DFT results

## freestanding HfO2 membrane with (001) faces and 6 cation layers, derived from the polar oIII polymorph (Pca2_1), 1×2 slab, polar c axis, OH⁻ and H⁺ adsorbed on the positive and negative faces respectively (2 each), 2 Sm-for-Hf substitution and 1 O vacancy, counts per 52 Å² cell, dopants mid-slab
r2SCAN+rVV10 results
remark: not checked against measurements; the doped film is only metastable
solution energy (taking up bixbyite Sm2O3 and giving off monoclinic HfO2): -0.061 eV per Sm